First-principles data

We ran DD-PBE0 on HSE06 geometries on Mg-site Pb (PbMg) in MgO in Fm-3m (defect charge +1, electron spin 1/2, local symmetry close to Oh) and found that its total magnesium spin population is 0.02 electrons, its total oxygen spin population is 0.68 electrons and its total lead spin population is 0.30 electrons.